Q: What does r²SCAN give for neutral V_F in Sr3SeF3 (space group R-3) (F-rich)?
A: The unrelaxed defect formation energy is 6.52 eV and the change in net magnetic moment is 1 μB.